CoSi2 (Fm-3m, cubic), Li hopping between interstitial positions by r²SCAN → Bader charge of Li (in the lowest state) 0.83 e, magnetic moment of Li (in the lowest state) 0.0 μB, relaxation volume (in the lowest state) 4.7 Å³, shortest Li-Si distance (in the lowest state) 2.39 Å, shortest Li-Co distance (in the lowest state) 2.63 Å
WC (P-6m2), Li migration by the vacancy mechanism, on W's site, paired with a vacancy of W by r²SCAN → Bader charge of Li (at the transition state) 0.86 e, magnetic moment of Li (at the transition state) 0.0 μB, relaxation volume (at the transition state) -0.4 Å³, shortest Li-C distance (at the transition state) 2.24 Å, shortest Li-W distance (at the transition state) 2.79 Å
TiAl3 (I4/mmm), Li on Ti's site by r²SCAN → Bader charge of Li 0.84 e, magnetic moment of Li 0.0 μB, relaxation volume 1.6 Å³, shortest Li-Al distance 2.69 Å
ZnGaInO4 (P2/m, monoclinic), defect pair of F on the O site and Li on the Zn site (FO–LiZn), Ga and Zn ordered in rows, charge 0, on the O site with 1 Zn at 1.98 Å and 3 In at 2.15 to 2.17 Å, atom: Li with 4 O at 1.94 to 2.18 Å and 1 F at 2.10 Å, part of the defect by r²SCAN → Bader charge of Li (ground state) 0.86 e